Simulation summary

Calculations on FeCo₅Ga₄ (R3̄m, #166) (wavelength: 633, thickness: 10) with r2SCAN, for the best-conducting or the mean polarisation (remark: above a zero of ε1 at 1.41 eV that is too damped to count) yield an energy of the lowest plasmon for the best-conducting or the mean polarisation of 18.20 eV.

Calculations on TmAu₂ (I4/mmm, #139) with r2SCAN, for the best-conducting or the mean polarisation (remark: above a zero of ε1 at 1.13 eV that is too damped to count) yield an energy of the lowest plasmon for the best-conducting or the mean polarisation of 11.28 eV.

Calculations on AlB2-type yttrium diboride (P6/mmm, #191) with r2SCAN, for the best-conducting or the mean polarisation yield an energy of the lowest plasmon for the best-conducting or the mean polarisation of 1.31 eV.

Calculations on NaFe₄Sb₁₂ (Im3̄, #204) (wavelength: 633, thickness: 10) with r2SCAN, for the best-conducting or the mean polarisation (remark: above a zero of ε1 at 0.22 eV that is too damped to count) yield an energy of the lowest plasmon for the best-conducting or the mean polarisation of 16.25 eV.

Calculations on La₃Cu₂Ge₄ (C2/m, #12) with r2SCAN, for the best-conducting or the mean polarisation (remark: above a zero of ε1 at 0.66 eV that is too damped to count) yield an energy of the lowest plasmon for the best-conducting or the mean polarisation of 13.40 eV.

With r2SCAN, for the best-conducting or the mean polarisation, we obtain for Fe₈Ir (R3̄, #148) (remark: above a zero of ε1 at 2.79 eV that is too damped to count) an energy of the lowest plasmon for the best-conducting or the mean polarisation of 8.97 eV.

Calculations on CuNb₂Te₄ (Pm, #6) with r2SCAN+rVV10, for the best-conducting or the mean polarisation (remark: above a zero of ε1 at 1.51 eV that is too damped to count) yield an energy of the lowest plasmon for the best-conducting or the mean polarisation of 18.19 eV.

Calculations on SrMgPd (P2₁/c, #14) with r2SCAN, for the best-conducting or the mean polarisation yield an energy of the lowest plasmon for the best-conducting or the mean polarisation of 7.65 eV.

With r2SCAN, for the best-conducting or the mean polarisation, we obtain for SrZn₅ (P6/mmm, #191) (remark: above a zero of ε1 at 1.42 eV that is too damped to count) an energy of the lowest plasmon for the best-conducting or the mean polarisation of 11.60 eV.

Calculations on Nb₃Cr₃N (Fd3̄m, #227) (wavelength: 633, thickness: 10) with PBEsol, for the best-conducting or the mean polarisation (remark: above a zero of ε1 at 0.30 eV that is too damped to count) yield an energy of the lowest plasmon for the best-conducting or the mean polarisation of 19.35 eV.

Calculations on Fe₃Al₈ (C2/c, #15) with r2SCAN, for the best-conducting or the mean polarisation (remark: above a zero of ε1 at 0.60 eV that is too damped to count) yield an energy of the lowest plasmon for the best-conducting or the mean polarisation of 18.51 eV.

With r2SCAN, for the best-conducting or the mean polarisation, we obtain for La2Ni5Cu12 (R-3m) (remark: above a zero of ε1 at 8.69 eV that is too damped to count) an energy of the lowest plasmon for the best-conducting or the mean polarisation of 10.99 eV.

Calculations on La₃ZnCl₃ (I4₁32, #214) with r2SCAN, for the best-conducting or the mean polarisation (remark: above a zero of ε1 at 0.78 eV that is too damped to count) yield an energy of the lowest plasmon for the best-conducting or the mean polarisation of 10.72 eV.

Calculations on Ti₄NiC₂ (Cmcm, #63) with r2SCAN, for the best-conducting or the mean polarisation (remark: above a zero of ε1 at 1.88 eV that is too damped to count) yield an energy of the lowest plasmon for the best-conducting or the mean polarisation of 18.32 eV.

Calculations on HfW₃N₄ (Pm3̄m, #221) with r2SCAN, for the best-conducting or the mean polarisation (remark: above a zero of ε1 at 4.96 eV that is too damped to count) yield an energy of the lowest plasmon for the best-conducting or the mean polarisation of 19.73 eV.

Calculations on Zr₅Si₂Bi (I4/mcm, #140) with r2SCAN, for the best-conducting or the mean polarisation (remark: above a zero of ε1 at 1.07 eV that is too damped to count) yield an energy of the lowest plasmon for the best-conducting or the mean polarisation of 17.08 eV.

With r2SCAN, for the best-conducting or the mean polarisation, we obtain for CaBi₃O₆ (R3̄, #148) an energy of the lowest plasmon for the best-conducting or the mean polarisation of 1.72 eV.

With r2SCAN, for the best-conducting or the mean polarisation, we obtain for BaNi₂Cu₃ (Cmcm, #63) (remark: above a zero of ε1 at 0.99 eV that is too damped to count) an energy of the lowest plasmon for the best-conducting or the mean polarisation of 9.19 eV.

With r2SCAN, for the best-conducting or the mean polarisation, we obtain for ditantalum boride (I4/mcm, #140) (remark: above a zero of ε1 at 2.12 eV that is too damped to count) an energy of the lowest plasmon for the best-conducting or the mean polarisation of 22.75 eV.

Calculations on Hf3InN (Pm-3m) with r2SCAN, for the best-conducting or the mean polarisation (remark: above a zero of ε1 at 1.37 eV that is too damped to count) yield an energy of the lowest plasmon for the best-conducting or the mean polarisation of 9.87 eV.

Calculations on CrGa₂ (P4/mmm, #123) with r2SCAN, for the best-conducting or the mean polarisation (remark: above a zero of ε1 at 0.94 eV that is too damped to count) yield an energy of the lowest plasmon for the best-conducting or the mean polarisation of 15.01 eV.

With PBEsol, for the best-conducting or the mean polarisation, we obtain for Ta₂Cr₂C₃ (C2/m, #12) (wavelength: 555, thickness: 200) (remark: above a zero of ε1 at 0.47 eV that is too damped to count) an energy of the lowest plasmon for the best-conducting or the mean polarisation of 22.69 eV.

Calculations on Mn₃Al₂B₂ (Cmmm, #65) with r2SCAN, for the best-conducting or the mean polarisation (remark: above a zero of ε1 at 2.15 eV that is too damped to count) yield an energy of the lowest plasmon for the best-conducting or the mean polarisation of 21.05 eV.

Calculations on La3Co2TlSn6 (Cmmm) with r2SCAN+rVV10, for the best-conducting or the mean polarisation (remark: above a zero of ε1 at 1.01 eV that is too damped to count) yield an energy of the lowest plasmon for the best-conducting or the mean polarisation of 13.13 eV.

With r2SCAN, for the best-conducting or the mean polarisation, we obtain for Ta₃WTe₂S₆ (Imm2, #44) (remark: above a zero of ε1 at 0.97 eV that is too damped to count) an energy of the lowest plasmon for the best-conducting or the mean polarisation of 21.14 eV.

Calculations on WSi (P2₁3, #198) with r2SCAN, for the best-conducting or the mean polarisation (remark: above a zero of ε1 at 1.75 eV that is too damped to count) yield an energy of the lowest plasmon for the best-conducting or the mean polarisation of 23.52 eV.

With r2SCAN+rVV10, for the best-conducting or the mean polarisation, we obtain for Ca₃Sb₂O (Cmcm, #63) an energy of the lowest plasmon for the best-conducting or the mean polarisation of 2.65 eV.

With r2SCAN, for the best-conducting or the mean polarisation, we obtain for D0a TiCu₃ (remark: above a zero of ε1 at 2.24 eV that is too damped to count) an energy of the lowest plasmon for the best-conducting or the mean polarisation of 6.40 eV.

Calculations on CuCr2S4 (Fd-3m) with r2SCAN, for the best-conducting or the mean polarisation (remark: above a zero of ε1 at 1.01 eV that is too damped to count) yield an energy of the lowest plasmon for the best-conducting or the mean polarisation of 22.12 eV.

Calculations on Sr₃Pt₃Si (Pmmn, #59) with r2SCAN, for the best-conducting or the mean polarisation (remark: above a zero of ε1 at 1.28 eV that is too damped to count) yield an energy of the lowest plasmon for the best-conducting or the mean polarisation of 8.39 eV.

Calculations on CaLaGe₃ (Fmmm, #69) with r2SCAN, for the best-conducting or the mean polarisation (remark: above a zero of ε1 at 0.42 eV that is too damped to count) yield an energy of the lowest plasmon for the best-conducting or the mean polarisation of 13.25 eV.

With r2SCAN, for the best-conducting or the mean polarisation, we obtain for HfCoSi (Pnma, #62) (remark: above a zero of ε1 at 0.27 eV that is too damped to count) an energy of the lowest plasmon for the best-conducting or the mean polarisation of 19.78 eV.